Simulation summary

| formula | space group | system | theory | result |
|---|---|---|---|---|
| RaSrCaFeS<sub>6</sub> | F-43m, #216 | spins ferromagnetic | optB88-vdW | average DOS within approximately ±0.4 eV of the Fermi level 0.820 states/eV per atom; spin polarisation of the electronic states near the Fermi level -37.18 %; max. atomic spin moment m<sub>s</sub> 1.900 μ_B |
| Rh<sub>4</sub>AuMg<sub>3</sub> | I4<sub>1</sub>/amd, #141 | at 7.5 GPa | DFT (PBEsol) | average DOS within approximately ±0.4 eV of the Fermi level 0.800 states/eV per atom |
| MnNi<sub>3</sub>Ga<sub>2</sub> | P-3m1, #164 | spins up-up-down | DFT-LDA | average DOS within approximately ±0.4 eV of the Fermi level 0.640 states/eV per atom; spin polarisation of the electronic states near the Fermi level -9.75 %; max. atomic spin moment m<sub>s</sub> 3.039 μ_B |
| gallium | R-3m, #166 | - | SCAN | average DOS within approximately ±0.4 eV of the Fermi level 0.249 states/eV per atom |